HSE06 on r2SCAN+rVV10 geometries gives non-polar orthorhombic (Pbcn) HfO2 with uncompensated vacancies on 6.25% of the O sites (Hf32O60 periodic cell, no epitaxial constraint, relaxed lattice) (remark: not checked against measurements) a highest filled level relative to the polar Pca21 phase's (aligned at the anions) of 0.15 eV and a lowest empty level relative to the polar Pca21 phase's (aligned at the anions) of -0.16 eV.
HSE06 on r2SCAN+rVV10 geometries gives tetragonal (P42/nmc) Hf0.25Zr0.75O2 (stress-free, one quasi-random Zr24Hf8O64 cell) (remark: not checked against measurements) a highest filled level relative to the polar Pca21 phase's (aligned at the anions) of -0.21 eV and a lowest empty level relative to the polar Pca21 phase's (aligned at the anions) of -0.01 eV.